{"formula": "Ti-terminated C49 TiSi2(010) / 7 atomic planes of Ta-terminated rock-salt TaN(111) / Ti-terminated C49 TiSi2(010) junction", "case": "written from the bottom layer up, lattice-matched with 8:12:8 surface cells, strains up to 2.9%, close-packed rows misoriented by 11° at the lower interface and 11° at the upper", "xc": "r2SCAN meta-GGA", "remark": "an idealized interface", "net Bader charge on the lower TiSi2 per unit interface area [e/nm²]": -0.5, "TaN net Bader charge per unit interface area [e/nm²]": 1.0, "net charge per unit area of the upper TiSi2 from Bader analysis [e/nm²]": -0.5}